DFT results

F at the Al Σ3 (112)[11̄0] symmetric tilt GB (fcc), A = 0.78 nm² per solute by r2SCAN (remark: not checked against measurements) -> segregation energy to the free surface, referenced to a substitutional solute in bulk Al, without solute migration to another surface site after cleavage (negative favours segregation) -1.24 eV